DFT results

| crystal | space group | case | method | computed band gap [eV] | observed |
|---|---|---|---|---|---|
| V3Al | P4/mmm | (110) surface, 8.6 Å film | r²SCAN | 0.00 | bulk V3Al (A15, Pm-3n): band gap 0 eV (a metal, no gap) |